Computed values

1. surface reaction SiH3CH3* → SiH2CH3* + H* on NiSi (111), Ni/Si-terminated, carrying 1.9 EtCp per nm² beforehand, 1.54 nm² cell: RPBE//rev-vdW-DF2 (remark: no saddle was found on the path; the reactant is unbound in this method, so this means little; the top lies below the separated reactants or products) energy of the highest point on the proposed path relative to the adsorbed reactant -0.02 eV
2. the reaction HCOOH* → CHOH* + O* on Mo(110) precovered with 7.1 CO per nm², 1.12 nm² cell: r2SCAN+rVV10//rev-vdW-DF2 (remark: the same calculation in rev-vdW-DF2 missed its lab check on clean surfaces' barriers; the barrier may be far too high, as the top wasn't joined to the reactant; no saddle, as the path falls straight to the products) energy of the highest point on the proposed path relative to the adsorbed reactant 0.45 eV, energy of the highest point on the proposed reaction path with respect to the isolated adsorbed products 1.65 eV
3. the reaction Al(C2H5)2I* → Al(C2H5)2* + I* on Al/Cu-terminated θ-CuAl2(101): rev-vdW-DF2 (remark: this method missed its lab check; a bond is so stretched that an adsorbate may be little more than its pieces; no saddle was found on the path; the top lies below the separated reactants or products) energy of the highest point on the proposed path relative to the adsorbed reactant 0.00 eV
4. SiBrI_ads → SiBr_ads + I_ads on silicon-terminated TiSi2(111) with the C54 structure: RPBE//rev-vdW-DF2 (remark: no saddle, as the path falls straight to the products) energy of the highest point on the proposed path relative to the adsorbed reactant 0.33 eV
5. reaction Al(Me-amd)(C2H5)* → Al(Me-amd)* + C2H5* on Al-terminated Ni2Al3(10-11), Me-amd: N,N'-dimethylacetamidinate: optB88-vdW//rev-vdW-DF2 (remark: the same calculation in rev-vdW-DF2 missed its lab check; the barrier may be far too high, as the top wasn't joined to the reactant; no saddle, as the path falls straight to the products) energy of the highest point on the proposed path relative to the adsorbed reactant 1.47 eV
6. AlH(CH3)2* → Al(CH3)2* + H* on Al-precovered Al/Ir-terminated IrAl(110) (3.9 Al/nm²), 1.02 nm² cell: r2SCAN+rVV10//rev-vdW-DF2 (remark: the same calculation in rev-vdW-DF2 missed its lab check on clean surfaces' barriers; it may split as it lands; no saddle was found on the path) energy of the highest point on the proposed path relative to the adsorbed reactant 0.36 eV
7. MoI3* dissociation to MoI2* + I* over the hexagonal MoSi2(10-11) surface with Si termination: optB88-vdW//rev-vdW-DF2 (remark: the same calculation in rev-vdW-DF2 missed its lab check; the surface itself rearranges; no saddle, as the path falls straight to the products; the top lies below the separated reactants or products) energy of the highest point on the proposed path relative to the adsorbed reactant -0.01 eV
8. reaction TiCpNCl3* → TiCpCl3* + N* on N/Ti-terminated TiN(100): RPBE//rev-vdW-DF2 (remark: no saddle was found on the path) energy of the highest point on the proposed path relative to the adsorbed reactant 2.90 eV
9. surface reaction SiHCl2_ads → SiHCl_ads + Cl_ads on Ti5Si3(0001), Si/Ti termination: optB88-vdW//rev-vdW-DF2 (remark: the same calculation in rev-vdW-DF2 missed its lab check; the program warned about an electronic state; no saddle was found on the path) energy of the highest point on the proposed path relative to the adsorbed reactant 0.35 eV